DFT results

MoSi2 (space group I4/mmm), Ca on Mo's site, rich limits set by the pure elements or spontaneous vacancies, ignoring other compounds by optB86b-vdW on r²SCAN geometries (remark: not checked against measurements; may not be converged with the cell's size) -> dissolution energy of Ca from bulk Ca (Mo-rich) 4.04 eV, dissolution energy of Ca from bulk Ca (Si-rich) 2.66 eV
Ti2CN (space group I41/amd), interstitial Li, an ordered alloy by PBEsol on r²SCAN geometries (remark: not checked against measurements) -> heat of solution of Li from bulk lithium 4.04 eV